Computed values

Ag on In's site in bixbyite In2O3 (Ia-3) (charge +1, spin 1/2, on the In site with 6 O at a mean 2.18 Å, about Ci symmetry, nucleus: In with 6 O at 2.13 to 2.22 Å, 3.87 Å from the atom with the most spin, mean of 2 alike) was studied in PBEsol on HSE06 geometries (remark: the isotropic part lacks core polarization), where its isotropic ¹¹⁵In hyperfine coupling a equals -30.9 MHz and its axial ¹¹⁵In hyperfine coupling b (A∥ = a + 2b) equals 2.67 MHz.